Simulation summary

* wurtzite-phase Al<sub>0.67</sub>Sc<sub>0.33</sub>N(0001) layer between two molybdenum (110) contacts held at the same potential, 8 cation planes thick, ordered alloy with zigzag chains of the rarer cation, bcc Mo strained to fit the film, single domain, with Ti in place of the metal of the electrode's first plane at its top interface, polarized away from the top interface: r2SCAN+rVV10 (remark: not checked against measurements) top-interface electron barrier change from the unmodified interface -0.57 eV